Crystal & Space group & System & Method & Result \\
\hline
L12 ZrRh$_3$ & - & - & LDA (VWN) & density of states within about 0.2 eV of the Fermi level 0.908 states/eV per atom; mean Fermi velocity 4.285 10⁵ m/s \\
tetragonal NbIr$_2$Ga & I4/mmm & - & MS1 & density of states within about 0.2 eV of the Fermi level 0.267 states/eV per atom; mean Fermi velocity 4.306 10⁵ m/s \\
cubic IrRhZnSn & F$\bar{4}$3m & using the IrRhZnGa cell parameters & r²SCAN+rVV10+SOC & density of states within about 0.2 eV of the Fermi level 0.419 states/eV per atom; mean Fermi velocity 4.370 10⁵ m/s \\
B2 VRu & Pm$\bar{3}$m & (110) biaxial strain, ε = -1.5% & TM & density of states within about 0.2 eV of the Fermi level 1.547 states/eV per atom; mean Fermi velocity 3.051 10⁵ m/s; energy relative to the unstrained cell 8.249 meV/atom; mean in-plane stress, positive in tension -6.776 GPa \\